## Sr₂Ir₄AlSi₃ (space group P4̄m2)
r²SCAN results
remark: metallic, and in good metals electrons carry most of the heat
B/G ratio: 2.27
compressional wave velocity: 4.85 km/s
transverse speed of sound: 2.56 km/s
Debye velocity: 2.86 km/s
Debye temperature: 326 K
minimal lattice thermal conductivity (k_min): 0.81 W m⁻¹ K⁻¹

## Y₄CuAg₂Zn (space group R3̄m)
r²SCAN results
optical absorption per unit volume of a small spherical particle in water between 400 and 700 nm: 27 μm²/μm³
optical absorption per unit volume of a small spherical particle in water between 700 and 1350 nm: 8.5 μm²/μm³